Computed values

Task: estimate the MACE-MPA-0 (machine-learned potential) result for IrNiP (space group P4/nmm).
Answer: bulk modulus B_0 231 GPa

Task: estimate the rVV10 result for Mg2CdZnS4 (space group Cm).
Answer: effective mass of electrons 0.19 m0